Al2SbAs in P-4m2, Li incorporated on the Al sublattice (Li_Al), ordered alloy
functional: DD-RSH-CAM
minimum Li–As interatomic distance in charge state 0: 2.42 Å
lithium displacement from the lattice site in the 0 charge state: 0.50 Å
minimum Li–As interatomic distance in charge state -1: 2.45 Å
lithium displacement from the lattice site in the -1 charge state: 0.26 Å
minimum Li–As interatomic distance in charge state -2: 2.48 Å
lithium displacement from the lattice site in the -2 charge state: 0.13 Å